First-principles data

1. alpha-aluminium oxide in R-3c, yttrium incorporated on the aluminum sublattice complexed with yttrium incorporated on the aluminum sublattice, most favourable atomic arrangement for each defect charge: hybrid DFT (HSE06) (remark: the supercell may bias an open shell's anisotropy; not checked against measurements) linear strain dependence of the formation energy under in-plane biaxial tension on (001), defect charge -1, Fermi level pinned at the valence band edge -957 meV/%, strain sensitivity of the defect formation energy under [100] uniaxial tensile stress, signed minimum over orientations (q = -1, Fermi level at VBM) -392 meV/%, strain coefficient of the formation energy (tension positive) for uniaxial loading along [100] with free lateral relaxation, most positive over orientations, charge -1, Fermi level at EV -278 meV/%
2. rhombohedral LaAlO3 in R-3c, F on O's site next to a vacancy of La, in its lowest form at each charge: hybrid DFT (HSE06) (remark: rough, as the host's stress is far from linear; the supercell may bias an open shell's anisotropy; not checked against measurements) linear strain dependence of the formation energy under in-plane biaxial tension on (001), defect charge -1, Fermi level pinned at the valence band edge 33 meV/%, strain sensitivity of the defect formation energy under [100] uniaxial tensile stress, signed minimum over orientations (q = -1, Fermi level at VBM) -25 meV/%, strain coefficient of the formation energy (tension positive) for uniaxial loading along [100] with free lateral relaxation, most positive over orientations, charge -1, Fermi level at EV 48 meV/%
3. quartz (silicon dioxide) in P3221, fluorine in an interstitial position complexed with sulfur incorporated on the oxygen sublattice, most favourable atomic arrangement for each defect charge: hybrid DFT (HSE06) (remark: the supercell may bias an open shell's anisotropy; not checked against measurements) rate of change of formation energy with (001) in-plane biaxial tensile strain at charge 0 -170 meV/%, lowest slope of formation energy vs. tensile strain among defect orientations, uniaxial stress along [100], charge 0 -105 meV/%, highest slope of formation energy vs. tensile strain among defect orientations, uniaxial stress along [100], charge 0 -41 meV/%